Calculated properties

Task: estimate the DFT-r2SCAN result for an O atom (bonded to 4 In; 2.61 Å from the defect) at interstitial H (charge -1; as H on metal; nearest metals In at 1.8 Å, In at 2.2 Å, In at 2.8 Å, In at 3.0 Å and In at 3.3 Å) in In-Zn-O in the amorphous phase (In:Zn at. ratio 5:1) (remark: not checked against measurements; a learned potential made the glass; the structure isn't a minimum in HSE06; usually not the lowest form at this charge; without the cell's charged background, about 0.2 eV higher per unit of positive charge; with the core hole its sign may differ).
Answer: initial-state O 1s binding-energy shift (relative to its element's mean in the defect-free film) -0.25 eV and initial-state O 1s binding-energy shift (relative to the same atom without the defect) -0.39 eV